First-principles data

## VOCl (Pmmn), sheet, 1 layer
r2SCAN+rVV10 results
maximum local spin moment: 1.870 Bohr magnetons